DFT results

With r²SCAN, we obtain for F<sub>i</sub><sup>0</sup> in ScAl<sub>2</sub>N<sub>3</sub> in Cm, No. 8 (36-atom cell) a net spin magnetisation per cell of 1 Bohr magnetons and a highest spin magnetic moment among all atomic sites of 0.446 Bohr magnetons.